r2SCAN predicts that Cu substituting for Co in TiCoNiZn (I-4m2) (1 in 8) has a substitutional energy of 0.36 eV.
HSE06 gives orthorhombic Nb6Mo5Ru (001) (Immm) (20.3 Å thick film) a calculated band gap of 0.00 eV.
r2SCAN predicts that tetragonal Y2Pd2Al (100) (P4/mbm) (11.1 Å thick film) has an average DOS within approximately ±0.2 eV of the Fermi level of 0.606 states/eV per atom.
r2SCAN predicts that a Ga atom occupying a Pb lattice site (site 2 of 3) in monoclinic Pb3Sn2HgTe6 (Pm) (site fraction 1/6) has a lattice parameter along the a axis of 7.848 Å, a cell length b of 4.481 Å, a cell parameter along the c axis of 11.06 Å, an average nearest-neighbor distance at the 6-coordinate dopant site of 3.089 Å and a relative change in volume per atom of -2.886 %.
r2SCAN gives hexagonal TaVB4 (11-20) (P6/mmm) (9.1 Å thick film) a calculated band gap of 0.00 eV.
PBEsol gives Mg2Ir5B2As (P4/mbm) an average DOS within approximately ±0.4 eV of the Fermi level of 0.269 states/eV per atom.
r2SCAN gives monoclinic CuIrPt2Ni4Al8 (C2/m) a calculated band gap of 0.00 eV.
MACE-MPA-0 (machine-learned potential) predicts that trigonal Ti4Mo4C3N5 (P3m1) has a formation enthalpy of -0.72 eV per atom.
r2SCAN+SOC predicts that hexagonal La5AgPb3 (P63/mcm) has a V/N of 32.4 A^3/atom.
optB86b-vdW gives a neutral Sc vacancy defect (site 4 of 4) in monoclinic YSc4AlN6 (Cm) (24 atoms/cell) (remark: doubtful: the moment doesn't fit the electron count, so bands are partly filled on this k-mesh) a net spin magnetisation per cell of 1.649 μB and a largest single-site spin moment (m_max) of 0.290 μB.
PBEsol predicts that the (100) surface of Sn5SSe4 (C2/m) (12.1 Å film) has an ionization potential of 4.78 eV.
BEEF-vdW predicts that rhombohedral BaCa2Zn2Ga2 (R-3m) (remark: doubtful: it includes the strain energy of another functional's geometry) has a formation enthalpy of -0.35 eV per atom.
MS-B86bl gives the (100) surface of LaScPt2Zn (I-4m2) (8.1 Å film) an average DOS within approximately ±0.2 eV of the Fermi level of 0.744 states/eV per atom.
MACE-MPA-0 (machine-learned potential) gives a Ti atom occupying a Ta lattice site in tetragonal Ta2Nb2Ru (I4/mmm) (site fraction 1/10) a substitutional energy of -0.17 eV.
r2SCAN+SOC predicts that rhombohedral AuSn2Sb (R-3m) has an average DOS within approximately ±0.2 eV of the Fermi level of 0.395 states/eV per atom and a mean Fermi speed of 9.926 10⁵ m/s.
SevenNet-0 (machine-learned potential) predicts that monoclinic Sc6IrRh3Cu2 (Cm) has a V/N of 17.1 A^3/atom.